DFT results

When cubic BaZrO3(110) covered by orthorhombic LaScO3(001) is calculated with r2SCAN+rVV10, the work of separation per unit area is 3.12 J/m², the shortest nearest-neighbour distance across the interface is 2.07 angstrom and the dipole-induced potential shift at the interface is 0.0425 eV.

We ran a dielectric-dependent hybrid + spin-orbit coupling on LaGaO3/CaHfO3 on SrTiO3(001) and found that its valence-band edge of LaGaO3 above that of CaHfO3 is 0.255 eV, its computed band gap of LaGaO3 is 5.78 eV and its computed band gap of CaHfO3 is 6.71 eV.

We ran r2SCAN+rVV10 on cubic AlAs(111)A covered by hexagonal LaSeF(0001), fit 3 and found that its work of separation per unit area is 1.26 J/m², its shortest nearest-neighbour distance across the interface is 2.33 angstrom and its dipole-induced potential shift at the interface is 0.737 eV.

When (Ag,La)Ox-inserted amorphous SiO2/HfO2 (inserted cations: 50% Ag, 50% La) is calculated with r2SCAN (remark: a learned potential made the glass), the Vth shift is -0.807 V, the added stack thickness Δt is 2.40 angstrom and the formation energy E_f per cation (crystalline oxide reference) is -0.242 eV.

We ran r2SCAN+rVV10 on cubic Si(100) covered by NaCl-type TmN(100) and found that its work of separation per unit area is 1.39 J/m², its shortest nearest-neighbour distance across the interface is 1.83 angstrom and its dipole-induced potential shift at the interface is -1.96 eV.

When the hexagonal MoTe2(0001)/monoclinic La2SiO5(10-1) interface is calculated with r2SCAN+rVV10 with HSE06 band edges, the valence-band edge of MoTe2 above that of La2SiO5 is 1.88 eV and the conduction-band edge of MoTe2 above that of La2SiO5 is -3.15 eV.

When orthorhombic YCuS2(100) covered by cubic ScNiSb(100) is calculated with r2SCAN+rVV10, the work of separation per unit area is 1.03 J/m², the shortest nearest-neighbour distance across the interface is 2.19 angstrom and the dipole-induced potential shift at the interface is -0.571 eV.

We ran r2SCAN+rVV10 with HSE06 band edges on P-43m Cu3NbS4(110) on Fd-3m La2Hf2O7(110) and found that its valence-band edge of Cu3NbS4 above that of La2Hf2O7 is 2.23 eV and its conduction-band edge of Cu3NbS4 above that of La2Hf2O7 is -1.10 eV.

When Mg2ZnS3 [Cc] is calculated with HSE06, the HSE06 conduction-band complexity factor is 1, the me* (HSE06, lightest direction) is 0.25 m₀, the HSE06 conduction-band effective mass in the heavy-mass direction is 0.26 m₀, the smallest HSE06 direct gap between the first and second conduction bands near the band edge is 1.24 eV, the assured Nv*K* for electrons (HSE06) is 1 and the assured m*_DOS,e (HSE06) is 0.25 m₀.

When a BiOCl/PtO2 heterobilayer is calculated with r2SCAN+rVV10 with HSE06 band edges, the conduction-band edge of BiOCl above that of PtO2 is 0.177 eV.

When the trigonal CaMg2Bi2(0001)/cubic GaAs(111)B interface is calculated with r2SCAN+rVV10 with HSE06 band edges, the valence-band edge of CaMg2Bi2 above that of GaAs is 0.255 eV and the conduction-band edge of CaMg2Bi2 above that of GaAs is -0.481 eV.

When cubic LaRh2(110) on cubic TiPtGe(110) is calculated with r2SCAN+rVV10 with HSE06 band edges (remark: this method failed a lab check: a barrier's change between two metals on one substrate), the Schottky barrier Φn is 0.897 eV and the Schottky barrier Φp is 0.608 eV.

We ran r2SCAN+rVV10 on Mo0.5W0.5S2 on ZrSeS and found that its areal binding energy is 15.8 meV/Å², its vertical distance between the layers is 3.32 angstrom and its interface dipole (ID) is -0.0535 eV.

When a TaSe2 contact to 1L Sb2Te3 is calculated with r2SCAN+rVV10, the unrelaxed interfacial cleavage energy is 0.296 J/m², the vertical distance between the monolayer and the surface is 3.39 angstrom, the work function Φ of the contact is 5.62 eV and the vacuum level change (sheet-covered minus bare surface) is -0.622 eV.

We ran HSE06 + spin-orbit coupling on the Zn0.1875Mg0.8125S/In0.5Al0.5P heterojunction on a (110) Ge substrate (remark: this method failed a lab check: barrier for electrons) and found that its conduction-band edge of In0.5Al0.5P above that of Zn0.1875Mg0.8125S is -0.245 eV.

When Rh(001)/rutile-structured TiO2(101) is calculated with r2SCAN+rVV10 (remark: this method failed a lab check: a work of adhesion's change between two substrates), the interface separation energy is 1.97 J/m², the Wad (capped at 2γ_metal) is 1.97 J/m² and the contact angle is 111 degrees.

When tetragonal Ba4Sb2O(001) covered by hexagonal MoS2(0001) is calculated with r2SCAN+rVV10, the work of separation per unit area is 0.474 J/m², the shortest nearest-neighbour distance across the interface is 3.24 angstrom and the dipole-induced potential shift at the interface is 0.859 eV.

When the InP/Cd0.1875Mg0.8125Se heterojunction on a (110) InP substrate is calculated with HSE06 + spin-orbit coupling (remark: this method failed a lab check: barrier for electrons), the conduction-band edge of Cd0.1875Mg0.8125Se above that of InP is 0.539 eV.

When the rhombohedral RbHoO2(10-14)/orthorhombic RuAs2(001) interface is calculated with r2SCAN+rVV10 with HSE06 band edges (remark: 4f levels left out), the valence-band edge of RbHoO2 above that of RuAs2 is -2.06 eV and the conduction-band edge of RbHoO2 above that of RuAs2 is 2.01 eV.

We ran r2SCAN+rVV10 on trigonal Sb2Te(0001) covered by CrSi2-type TaGe2(0001) and found that its work of separation per unit area is 0.942 J/m², its shortest nearest-neighbour distance across the interface is 2.73 angstrom and its work function difference (TaGe2 minus Sb2Te) is 0.108 eV.

We ran r2SCAN+rVV10 on cubic CdS(110) covered by monoclinic Pt6Si5(001) (remark: this method failed a lab check: work of separation) and found that its work of separation per unit area is 1.19 J/m².

When a WSeS/MoSSe heterobilayer is calculated with r2SCAN+rVV10 with HSE06 band edges (remark: this method failed a lab check: barrier for holes), the valence-band edge of MoSSe above that of WSeS is 0.296 eV.

When cubic Cs2TeBr6(100) covered by tetragonal Cu2ZnGeS4(001) is calculated with r2SCAN+rVV10, the work of separation per unit area is 0.260 J/m², the shortest nearest-neighbour distance across the interface is 2.47 angstrom and the dipole-induced potential shift at the interface is 0.918 eV.

We ran r2SCAN+rVV10 with HSE06 band edges on CH on BiOBr (remark: unreliable, as it has next to no gap) and found that its conduction-band edge of CH above that of BiOBr is 3.53 eV.